Computed values

* Fr<sub>2</sub>RbPuCl<sub>6</sub> [Fm-3m, no. 225]: r2SCAN+rVV10 formation energy from the elements -2.38 eV atom⁻¹
* Cs<sub>2</sub>Rb<sub>3</sub>KCl<sub>6</sub> [C2/m, no. 12]: r2SCAN+rVV10 number of electrons in occupied 3p states per Cl atom 5.8, centre of gravity of the occupied Cl 3p states with respect to the top of the valence band -0.32 eV